Formula  Symmetry  Case  expt.  Theory  Remark  Result
ordered Hf0.5Ti0.5Si  Pmc2_1  uniaxial [010] strain of -3%  -  DFT-PBEsol  -  volume 15.5 Å³ per atom
LiNaSe  F-43m  biaxially strained by -2.25% in the (001) plane  -  DFT (LDA)  -  calculated band gap 2.63 eV
Bi2SeTe2  -  two-dimensional crystal, -1% in-plane biaxial strain  -  PET-OMat-S+D3(BJ) (machine-learned potential)  -  energy relative to the unstrained cell 1.398 meV/atom; mean in-plane stress, positive in tension -0.715 N/m
EuGe2-type CaSi2  -  -  -  DFT-PBEsol  -  lowest optical phonon at the zone centre (negative if imaginary) 186.2 cm⁻¹
TaVSe5  I4mm  at 3 GPa  -  DFT-PBE  -  net moment 0.00 μB per atom
NbW2MoS8  Imm2  -  -  PBE+D3(BJ)  -  longest distance from W to its first shell of neighbours 2.414 Å
ZrS2  -  sheet  -  rSCAN  -  ionization potential 7.20 eV
ordered PdGe0.5Si0.5  P2_1  +1.6% equibiaxial strain in (001), other strain components zero  -  rev-vdW-DF2  -  density of states within about 0.2 eV of the Fermi level 0.300 states/eV per atom
S2Se2SiSn  -  two-dimensional crystal  -  PBEsol+SOC  doubtful  electron affinity 5.55 eV
AlInMgO4  R3m  uniaxial [1-100] strain of +2%  -  DFT-PBE  -  energy relative to the unstrained cell 2.360 meV/atom; uniaxial stress, positive in tension 3.292 GPa
CoIrRuTa  Pmmm  -  -  DFT-PBEsol  -  density of states within about 0.2 eV of the Fermi level 0.858 states/eV per atom; mean Fermi velocity 3.841 10⁵ m/s
Ag2NbO6Ta  C2  -  -  HSE06@PBE  -  calculated smallest direct gap 3.151 eV
L12 LaPb3  Pm-3m  +1% biaxial strain in the (001) plane  -  DFT (LDA)  doubtful  mean Fermi velocity 5.223 10⁵ m/s
Fe  I4/mmm  biaxially strained by -1.2% in the (110) plane  unstrained Fe (γ (fcc), Fm-3m): ordered moment = 0.7 μB (for Fe, approximate, metastable γ-Fe at low temperature)  DFT-r2SCAN  -  density of states within about 0.4 eV of the Fermi level 1.076 states/eV per atom; largest spin moment on one atom 2.510 μB
CdCr6Ge  Pm-3  biaxially strained by +1.6% in the (001) plane  -  MACE-MPA-0 (machine-learned potential)  -  volume 13.1 Å³ per atom
Ge2NbSi2Ti3  Pmmm  8 GPa  -  DFT-r2SCAN  -  longest distance from Ti to its first shell of neighbours 2.918 Å; change in volume -5.373 %